compound & case & method & remark & thermochemical threshold energy at 0 K [eV] \\
\hline
dipolar dissociation (DD) channel e⁻ + WO$_2$Br → O⁻ + [WOBr]⁺ + e⁻ (gas phase) & - & ωB97M-V//ωB97X-D3(BJ) & not checked against measurements & 13.93 \\
gas-phase dissociative ionization e⁻ + TaCl5(NHMe2) → TaCl4(NHMe2)⁺ + Cl + 2 e⁻ & - & PBE0-D3(BJ)//ωB97X-D3(BJ) & not checked against measurements & 10.21 \\
dissociative attachment process e + HfF$_3$ → F + HfF$_2$⁻ in the gas phase & - & PBE0-D3(BJ)//ωB97X-D3(BJ) & not checked against measurements & 5.84 \\
dissociative attachment process e + WH$_2$Cl$_2$ → H + WHCl$_2$⁻ in the gas phase & - & r²SCAN-D4//ωB97X-D3(BJ) & not checked against measurements & 1.22 \\
the gas-phase dissociative ionization e⁻ + FeS2 → FeS⁺ + S + 2 e⁻ & - & r²SCAN-D4//ωB97X-D3(BJ) & not checked against measurements; a ground state's spin is unsure & 11.06 \\
gas-phase dissociative electron attachment e⁻ + GaMe → Ga + CH3⁻ & - & r²SCAN-D4//ωB97X-D3(BJ) & not checked against measurements & 2.62 \\
gas-phase dissociative ionization e⁻ + GeH3(vinyl) → GeH2(vinyl) + H⁺ + 2 e⁻ & - & ωB97M-V//ωB97X-D3(BJ) & not checked against measurements & 16.94 \\
dipolar dissociation (DD) channel e⁻ + SnCl$_3$(OH) → Cl⁻ + [SnCl$_2$(OH)]⁺ + e⁻ (gas phase) & - & B2GP-PLYP-D3(BJ)//ωB97X-D3(BJ) & not checked against measurements & 8.51 \\
electron-induced heterolysis GeF(NH$_2$)$_3$ → GeF(NH$_2$)$_2$⁺ + NH$_2$⁻ in the gas phase & - & B2GP-PLYP-D3(BJ)//ωB97X-D3(BJ) & not checked against measurements & 10.20 \\
gas-phase dissociative ionization e⁻ + SiEt(NMe2)3 → SiEt(NMe2)2 + NMe2⁺ + 2 e⁻ & - & r²SCAN-D4//ωB97X-D3(BJ) & not checked against measurements; a ground state's spin is unsure; the ion is taken intact, though it has a lower isomer & 12.37 \\
reaction GeCl(OH)$_2$(g) + e⁻ → GeCl(OH)⁺(g) + OH(g) + 2e⁻ & - & B2GP-PLYP-D3(BJ)//ωB97X-D3(BJ) & not checked against measurements & 12.04 \\
gas-phase dissociative electron attachment e⁻ + GaMe2(OAc) → GaMe2 + OAc⁻ & - & B2GP-PLYP-D3(BJ)//ωB97X-D3(BJ) & not checked against measurements & 1.87 \\
gas-phase dissociative ionization e⁻ + Ta(NtBu)F3 → Ta(NtBu)F2 + F⁺ + 2 e⁻ & - & B2GP-PLYP-D3(BJ)//ωB97X-D3(BJ) & not checked against measurements & 23.87 \\
dissociative electron attachment to gas-phase AlHBr yielding Br⁻ and AlH & - & CCSD(T)//ωB97X-D3(BJ) & not checked against measurements & -0.35 \\
electron-attachment-induced cleavage of vapor-phase AlCl2(NH2) into neutral AlCl(NH2) and the atomic chlorine anion & - & PBE0-D3(BJ)//ωB97X-D3(BJ) & not checked against measurements & 1.44 \\
dissociative electron attachment to gas-phase SiF$_3$(OAc) yielding F⁻ and SiF$_2$(OAc) & - & B2GP-PLYP-D3(BJ)//ωB97X-D3(BJ) & not checked against measurements & 3.58 \\
the gas-phase dissociative electron attachment e⁻ + RuH(CO)3 → Ru(CO)3⁻ + H & - & ωB97M-V//ωB97X-D3(BJ) & not checked against measurements; unsure, as CCSD(T) disagrees & 1.20 \\
dissociative attachment process e + MoHCl$_3$ → H + MoCl$_3$⁻ in the gas phase & - & r²SCAN-D4//ωB97X-D3(BJ) & not checked against measurements & 0.19 \\
gas-phase dissociative electron attachment e⁻ + Ru(dmbd)(CO)3 → Ru(CO)3⁻ + dmbd & dmbd: 2,3-dimethylbutadiene & B2GP-PLYP-D3(BJ)//ωB97X-D3(BJ) & not checked against measurements & 1.08 \\
H-atom loss on electron ionization of gaseous SeH(SH) (products: Se(SH)⁺ + H + 2 e⁻) & - & CCSD(T)//ωB97X-D3(BJ) & not checked against measurements; a ground state's spin is unsure & 11.96 \\
Br-atom loss on electron ionization of gaseous SnBr$_2$I (products: SnBrI⁺ + Br + 2 e⁻) & - & B2GP-PLYP-D3(BJ)//ωB97X-D3(BJ) & not checked against measurements & 10.47 \\
gas-phase dissociative ionization e⁻ + SiMe(NH2)2 → Si(NH2)2 + CH3⁺ + 2 e⁻ & - & B2GP-PLYP-D3(BJ)//ωB97X-D3(BJ) & not checked against measurements & 11.39 \\
dipolar dissociation (DD) channel e⁻ + SnCl$_2$(NH$_2$)$_2$ → Cl⁻ + [SnCl(NH$_2$)$_2$]⁺ + e⁻ (gas phase) & - & PBE0-D3(BJ)//ωB97X-D3(BJ) & not checked against measurements & 7.50 \\
the gas-phase dissociative ionization e⁻ + InH(OH2) → InH + H2O⁺ + 2 e⁻ & - & CCSD(T)//ωB97X-D3(BJ) & not checked against measurements & 12.78 \\